Calculated properties

PBEsol at r²SCAN's lattice run on zinc-blende SiGe (space group F-43m), Sb on Si's site next to interstitial O, an ordered alloy, charge -1, Cs symmetry finished: mean distance from O to 2 Si neighbours (for the defect's O, 64-site cell, one k-point) = 1.763 Å